Simulation summary

r2SCAN meta-GGA run on YHfGe (P4/nmm, #129), neutral Y-on-Hf antisite defect (Y_Hf), relative to the pure elements, supercell of 24 atoms finished: E_f = 0.46 eV
rev-vdW-DF2 run on MoWS2Se2 (P2/m, #10) finished: cell volume per atom = 19.3 Å³ per atom